Computed values

At the r2SCAN on r2SCAN+rVV10 geometries level, a surface Ti atom (bonded to 4 O, and to O of the adsorbate; 1.5 Å below the adsorbate-free surface's top heavy atom) beside the adsorbed product of the step OH* + EtOH → OEt* + H2O on hydroxylated anatase TiO2(001) surface (4.7 terminal OH/nm²) (at a coverage of 0.78/nm²) (remark: the real surface's full reconstruction is left out; the product may have lower forms) shows a Bader atomic charge q(Ti) in the electronic ground state of 2.27 e and a Ti Bader charge (core-hole state, incl. hole charge) of 2.07 e.